hexagonal TiTaAlC (P6<sub>3</sub>mc) by PET-OMAD-S (machine-learned potential) => V/N 13.8 Å³/atom